O on As's site in zinc-blende GaAs [F-43m] (charge -1, O relaxed off the site, no free-carrier scattering, 1e20 defects/cm³) was studied in HSE06 (partly with r2SCAN force constants) + T-matrix and Boltzmann transport (remark: the same calculation in r2SCAN missed its lab check on dopants that give free carriers; the defect's scattering is probably a little low; from a small supercell, whose images affect the defect strongly), where its phonon thermal conductivity at 300 K with defect-induced force-constant changes but no mass difference equals 14.5 W/(m K). Within HSE06 (partly with r2SCAN force constants) + T-matrix and Boltzmann transport, La on Ga's site in ZnInGaO4 [R3m] (ordered model, neutral, 1e20 defects/cm³) (remark: the same calculation in r2SCAN missed its lab check; the real, disordered material conducts heat much less well) is found to have a 300 K lattice thermal conductivity k_⊥c of 20.7 W/(m K) and a κ_L ∥ c at 300 K of 15.9 W/(m K).